DFT results

formula & symmetry & system & method & remark & result \\
\hline
scandium gallium nitride Sc$_{5}$GaN$_{6}$ & P4/mmm, #123 & - & DFT-r2SCAN & - & lattice constant a 3.170 Å; lattice constant c 13.36 Å \\
H4 I1 Sb1 & P4/nmm, #129 & - & RPA@r2SCAN & - & energy of formation 0.15 eV/atom \\
YB4 & P4/mbm & Mo substituting for Y, 1 in 8 & HSEsol & - & density of states within about 0.4 eV of the Fermi level 0.124 states/eV per atom \\
Cd1 S1 Te3 Zn3 & Pm, #6 & Au$_{\mathrm{Cd}}$ defect, substitution level 1/4 & DFT-r2SCAN & - & lattice constant a 7.009 Å; lattice constant b 4.242 Å; lattice constant c 7.369 Å; mean distance from the doped site to its 4 nearest neighbours 2.643 Å; change in volume per atom -1.084 % \\
intermetallic Nb$_{5}$W$_{4}$Al (101) surface & P4/mmm, #123 & 6.4 Å slab & DFT-r2SCAN & - & computed band gap 0.00 eV \\
strontium lanthanum fluoride SrLaF$_{5}$ & P4/mmm, #123 & - & DFT-HSE06 & - & computed band gap 7.62 eV \\
rubidium lithium chloride RbLiCl$_{2}$ & Cmcm, #63 & (100) surface plane, 4.1 Å slab & DFT-HSE06 & - & computed smallest direct gap 5.898 eV \\
thallium chromium lead oxide Tl$_{2}$Cr$_{2}$PbO$_{8}$ & R-3m, #166 & Ge$_{\mathrm{Cr}}$ defect, substitution level 1/4 & r2SCAN+rVV10 & - & computed widest gap near the Fermi level 0.976 eV; computed gap between filled and empty levels 0.976 eV \\
chalcopyrite lithium aluminum telluride (110) surface & - & 6.7 Å slab & HISS & - & electron affinity 3.54 eV \\
intermetallic ZrTa$_{3}$Ga$_{2}$ & Fmm2, #42 & - & PET-OMAD-S (machine-learned potential) & - & shear modulus (Hill average) 90.06 GPa; Young's modulus (Hill average) 226.8 GPa; Poisson's ratio (Hill average) 0.259; longitudinal speed of sound in a polycrystal 4.724 km/s; transverse speed of sound in a polycrystal 2.693 km/s; elastic Debye temperature 344.9 K \\
strontium hydride iodide (SrHI) & P4/nmm, #129 & 2D slab, thickness of 2 layers & HISS & - & computed band gap 5.19 eV \\
yttrium lutetium fluoride YLuF$_{6}$ & Fm-3m, #225 & - & DFT-PBEsol & - & volume 19.8 Å³/atom \\
monazite-type lanthanum arsenate & P2$_{1}$/c, #14 & neutral V$_{\mathrm{O}}$ defect (site 4 of 4), 24 atoms/cell & GW (G0W0@r2SCAN) & doubtful: a single step from semilocal orbitals may not be sound here & computed widest gap near the Fermi level 6.940 eV; computed gap between filled and empty levels 6.940 eV \\
Se1 Si1 Y2 (001) surface & I4$_{1}$/amd, #141 & 8.6 Å slab & DFT-PBEsol & doubtful & work function 3.72 eV \\
Au2 Hg1 S1 Se3 Si1 & Cm, #8 & - & DFT-r2SCAN & - & computed band gap 0.84 eV \\
intermetallic Cu$_{3}$ZnAl$_{2}$ (001) surface & Imma, #74 & 12.5 Å slab & r2SCAN+rVV10 & - & work function 4.80 eV \\